Crystal	System	Functional	Remark	F 1s core-level binding energy (CLBE, from the surface's pre-adsorption vacuum level, aligned to one measured peak) [eV]
F-terminated amorphous Al2O3 (7.2 F nm⁻²)	surface F atom (bonded to Al, and to Hf of the adsorbate; 0.5 Å below the adsorbate-free surface's top heavy atom; one of 2 alike) beside reacted HfCl4 (split into Cl3Hf (on F and O) and Cl (on Al)), surface concentration Γ = 0.90 nm⁻²	PBEsol ΔSCF on r²SCAN+rVV10 geometries	its lab check passed, but had no case like this; one small patch, and a learned potential made the glass; the surface is metastable, as it has a lower form; other products may be lower	692.91